According to revPBE, Al1 N1 (P6̄m2, no. 187) (remark: doubtful: it includes the strain energy of another functional's geometry) has a total energy per atom referenced to the wurtzite (B4) structure of 831.2 meV per atom.

According to PET-MAD-S 1.6+D3(BJ) (machine-learned potential), zinc blende GaN has a total energy per atom referenced to the wurtzite (B4) structure of 2.85 meV per atom.

According to SevenNet-l3i5+D3(BJ) (machine-learned potential), cubic CdS (F4̄3m, no. 216) has a total energy per atom referenced to the wurtzite (B4) structure of -4.95 meV per atom.

At the rev-vdW-DF2 level, h-BN (P63/mmc) (started as P63/mmc) shows a total energy per atom referenced to the wurtzite (B4) structure of -14.20 meV per atom.